PBEsol on rescaled r2SCAN geometries gives Cl migration by the interstitial mechanism in TiSi2 [Cmcm] (on the way Cl takes a site of Si and pushes that atom out) (remark: not checked against measurements; one hop wasn't confirmed by a DFT saddle, so a barrier may be higher; reaching this path from the most stable site may cost more) a diffusion barrier in the (010) plane without zero-point correction of 1.03 eV and an Em in the (010) plane (incl. r2SCAN ZPE) of 0.99 eV.